Simulation summary

According to transition-state theory on RPBE//r2SCAN+rVV10, the etch step (*O)2SiF(OH) + H2O(g) → (*O)SiF(OH)2 + *OH (H2O breaking the Si-O back bond) on amorphous SiO<sub>2</sub> (4.1 OH/nm²) (initial bond lengths at one Si site: Si–F 1.59 Å, Si–O 1.59, 1.61, 1.63 Å, cell area 1.45 nm²) (remark: r2SCAN+rVV10 missed its lab check on barriers; one patch of a glass that a learned potential made; one site of one small amorphous model; the reference surface relaxed to a lower form; the surface is metastable, as it has a lower form) has a log10 of the pseudo-first-order rate constant in s⁻¹ per free site, from the gas at 1 Torr and 250 °C of -10.8, a log10 of the pseudo-first-order rate constant in s⁻¹ per free site, from the gas at 1 Torr and 600 °C of -5.6, a log10 k (k in s⁻¹) at 25 °C, starting from the adsorbed state of -13.7 and a log10 k (k in s⁻¹) at 250 °C, starting from the adsorbed state of -2.7. According to transition-state theory on RPBE//r2SCAN+rVV10, the reaction PH3(g) → PH2* + H* (dissociative adsorption) at the two atoms of one dimer (bare Si and bare Si) on Br-terminated Si(001)-(2×1) except at the reaction site (lateral cell area of 2.36 nm²) (remark: r2SCAN+rVV10 missed its lab check on barriers) has a lg(r/s⁻¹) per free surface site, gas → TS, 1 Torr, 600 °C of 2.4, a lg(r/s⁻¹) per free surface site, gas → TS, 1 Torr, 800 °C of 2.4, a lg(r/s⁻¹) per free surface site, gas → TS, 1 Torr, 1000 °C of 2.4, a log10 k (s⁻¹) for barrier crossing from the adsorbed state, 400 °C of 8.5, a log10 k (s⁻¹) for barrier crossing from the adsorbed state, 600 °C of 9.5 and a log10 k (s⁻¹) for barrier crossing from the adsorbed state, 800 °C of 10.1.